[r2SCAN+rVV10//rev-vdW-DF2] the reaction C2H5* → CH3* + CH2* on Ru(0001) (remark: the same calculation in rev-vdW-DF2 missed its lab check): activation barrier from the adsorbed reactant = 0.98 eV
[r2SCAN+rVV10] H2S adsorbed on the bare a-Al2O3 surface (a = amorphous), adsorbed without dissociation, 0.90/nm² (remark: one small patch, and a learned potential made the glass; at best metastable, as a reacted form is lower in r2SCAN+rVV10): net Bader charge on the adsorbate = 0.01 e, vacuum level shift on adsorption = -0.53 eV
[ωB97M-V/SMD//B3LYP-D4] aqueous oxidation of the Si-Si bond of Si(SiH3)(OH)2-SiH3 (a cluster model of silicon) by H2O2 with F⁻, stepwise oxidation mechanism, with 3 additional explicit waters, etchant as a preformed complex at 1 M (remark: this method missed its lab check): gas-phase electronic part of the Gibbs energy barrier at 25 °C = -67.0 kJ/mol, continuum solvation part of the Gibbs energy barrier at 25 °C = 79.5 kJ/mol, zero-point part of the Gibbs energy barrier at 25 °C = -5.4 kJ/mol, thermal enthalpy part of the Gibbs energy barrier at 25 °C = 0.7 kJ/mol, entropic (-TΔS) part of the Gibbs energy barrier at 25 °C = 50.9 kJ/mol
[harmonic transition-state theory on rev-vdW-DF2] *CH3C(CH3)N + *O → *CH3C(CH2)N + *OH on W(110) (remark: this method missed its lab check on barriers): log10 of the forward rate constant in s⁻¹ (200 °C, per site at unit coverages) = -0.3, log10 of the forward rate constant in s⁻¹ (300 °C, per site at unit coverages) = 1.9, log10 of the forward rate constant in s⁻¹ (400 °C, per site at unit coverages) = 3.5, log10 of the backward rate constant in s⁻¹ (300 °C, per site at unit coverages) = 7.2
[r2SCAN+rVV10] Cu2O(100) with 5.6 bridging OH/nm² (model of native copper oxide), reaction O-H* + Hf(MeCp)2Me(OMe) → O-Hf(MeCp)2Me* + MeOH (Hf(MeCp)2Me(OMe) = methoxo(methyl)bis(methylcyclopentadienyl)hafnium), surface cell area 1.43 nm²: length of the new Hf-O bond in the product = 1.98 Å
[LDA] tetragonal polymorph of ZrO2 (P42/nmc) with titanium replacing 6.25% of the host cations, +1% biaxial strain relative to the polar phase's (001) plane, lowest-energy orientation for this phase, one Zr30Ti2O64 SQS cell (remark: not checked against measurements): mean optical permittivity = 5.57
[r2SCAN with HSE06 band edges] monoclinic HfO2 in P21/c, interstitial Co, in the growth that favours it most, with chemical potentials relative to the elements of 0 eV for Co (remark: a lower state may be missing; an unsure finite-size correction; not checked against measurements): formation energy with Fermi level at valence band top (charge +4) = -4.75 eV, formation energy with Fermi level at valence band top (charge +3) = -4.67 eV
[RPBE on r2SCAN+rVV10 geometries] one Ni atom on substrate-free monolayer 1H-WSe2 with an isolated O_Se point defect in the top Se sublayer (remark: the same calculation in r2SCAN+rVV10 missed its lab check): energy relative to the free atom (at the transition state for passing through) = 0.62 eV, energy relative to an adatom on the pristine sheet (at the transition state for passing through) = 2.63 eV
[LAK on r2SCAN geometries] amorphous gallium zinc oxide with an atomic Ga:Zn ratio of 5:1, O atom (bonded to 2 Ga and 1 Zn; 2.80 Å from the defect) at interstitial H (charge +1; as a hydroxyl; nearest metals Ga at 2.5 Å, Ga at 2.5 Å, Zn at 2.6 Å, Zn at 2.9 Å and Ga at 3.1 Å) (remark: such values missed their lab check; a learned potential made the glass): quadrupole coupling C_Q of ¹⁷O = 5.00 MHz
[CCSD(T)//ωB97X-D3(BJ)] splitting of a free VOF2 molecule into neutral VF2 and O fragments (remark: not checked against measurements; some of this molecule's thresholds have a large triples correction): bond dissociation energy at 0 K = 6.11 eV
[r2SCAN] amorphous InGaZnO4, O atom (bonded to 2 In, 1 Ga and 1 Zn at 1.85 to 2.13 Å), defect-free, quenched sample 6 (remark: such values missed their lab check; a learned potential made the glass): quadrupole coupling C_Q of ¹⁷O = 1.40 MHz, field-gradient asymmetry η = 0.76
[LAK on r2SCAN geometries] amorphous indium zinc oxide with an atomic In:Zn ratio of 1:3, O atom (neighbours Zn at 1.97 Å (which has 4 O), Zn at 1.99 Å (4 O), Zn at 2.00 Å (4 O), Zn at 2.17 Å (5 O); 2.41 Å from the defect) at interstitial H (charge 0; as H on metal; nearest metals Zn at 1.8 Å, Zn at 1.8 Å, Zn at 2.4 Å, Zn at 3.0 Å and Zn at 3.1 Å) (remark: a learned potential made the glass; the structure isn't a minimum in HSE06; this form is never the stable one in HSE06): isotropic ¹⁷O hyperfine coupling = -36.8 MHz, principal ¹⁷O hyperfine value (smallest in size) = -8.5 MHz, principal ¹⁷O hyperfine value (middle in size) = -8.8 MHz, principal ¹⁷O hyperfine value (largest in size) = -93.1 MHz
[ωB97M-V/SMD//B3LYP-D4] aqueous cleavage of the Sn-O bond of Sn(CH3)(OH)2-OSn(OH)2CH3 (a cluster model of a tin-oxo resist) by HF with H3O⁺, pathway with the new ligand coordinating to the metal first, 3 additional explicit waters, preformed etchant complex at 1 mol/L (remark: this method missed its lab check; includes the metal's uptake of water; the metal may hold too few waters; forms with a further bridge, which can be much lower, were left out): Gibbs energy of the reactant complex relative to the separated reactants (25 °C) = -56.4 kJ/mol, Gibbs energy of the first transition state relative to the separated reactants (Sn-F forms, 25 °C) = -21.5 kJ/mol, Gibbs energy of the intermediate relative to the separated reactants (with the bond whole and a new group other than water on the metal, 25 °C) = -84.6 kJ/mol, Gibbs energy of the second transition state relative to the separated reactants (Sn-O breaks, 25 °C) = -39.2 kJ/mol, Gibbs energy of the product complex relative to the separated reactants (25 °C) = -53.5 kJ/mol
[PBEsol ΔSCF on r2SCAN+rVV10 geometries] bare cubic TaN(100), distorted, Si atom (bonded to N and 3 C; one of 2 alike) of intact adsorbed SiMe3(NHSiMe3), coverage 0.65 per nm² (remark: its lab check passed, but had no case like this; the thin slab distorts; the surface is metastable, as it has a lower form; the slab is probably too thin, so it may be 0.4 eV off; at best metastable, as a reacted form is lower; the hole is probably overscreened in this small cell): core-level Si 2p3/2 binding energy (from the Fermi level, calibrated to one measured line) = 102.29 eV
[harmonic transition-state theory on optB88-vdW//rev-vdW-DF2] dissociation step *HCOOH → *HCO + *OH on the (111) facet of Mo (remark: the same calculation in rev-vdW-DF2 missed its lab check on barriers): log10 of the forward rate constant in s⁻¹ (200 °C) = 12.7, log10 of the forward rate constant in s⁻¹ (300 °C) = 12.8, log10 of the forward rate constant in s⁻¹ (400 °C) = 12.9, log10 of the backward rate constant in s⁻¹ (300 °C, per site at unit coverages) = 5.2, log10 of the reaction probability per collision from the gas (300 °C) = 0.0
[PBE0-D3(BJ)] gaseous ZrCl3(NHEt): dipole moment = 3.46 D, HOMO energy = -7.80 eV, computed HOMO-LUMO gap = 5.74 eV, zero-point energy = 224.6 kJ/mol, standard entropy at 298 K = 451 J/(mol K), harmonic wavenumber of the strongest infrared band = 417 cm-1